DFT results

ScSmO₃ (Pnma), (012) surface plane by DFT-r2SCAN => surface energy γ 1.64 J/m²
Zn₇GeS₈H₈Cl₈ (P1), (110) surface plane by DFT-r2SCAN => surface energy γ 0.18 J/m²